First-principles data

## ionizing electron–Rh(NH2)3 collision producing Rh(NH2)2 + NH2⁺ + 2e in the gas phase
ωB97M-V//ωB97X-D3(BJ) results
remark: not checked against measurements
thermochemical threshold energy at 0 K: 13.81 eV

## monoclinic P21/c ZrO2 with 6.25% cation-site B doping and 1.56% of O sites vacant for charge compensation, stress-free, one quasi-random Zr30B2O63 cell
r2SCAN+rVV10 results
effective coordination number of B: 3.0
mean bond length of B: 1.384 Å
effective coordination number of Zr: 6.6
mean bond length of Zr: 2.137 Å
effective coordination number of O: 3.1
mean bond length of O: 2.063 Å